compound & system & theory & remark & energy level above the valence band of germanium for a vertical change of charge state from +1 to 0 [eV] & reorganisation energy released in charge state 0 after vertical charge transition from +1 [eV] & total mass-weighted displacement, +1/0 [amu^½ Å] \\
\hline
Ge DB backed by three Ge atoms near the Ge(110)/GeO₂ interface & depth in Ge = 0.7 Å, relative to interface 2 & HSE06 & one site in one model; one charge is only metastable; this method failed its lab check on Si and SiC & 0.07 & 0.30 & 4.2 \\